First-principles data

With DFT (PBEsol), we obtain for a two-dimensional (2D) nanosheet of InBiPBr (+4% biaxial strain in its plane) a mean distance to the nearest neighbour of 2.841 Å, a height between the outermost atoms of 4.696 Å, a shortest distance from P to its first shell of neighbours of 2.769 Å and a longest distance from P to its first shell of neighbours of 2.930 Å.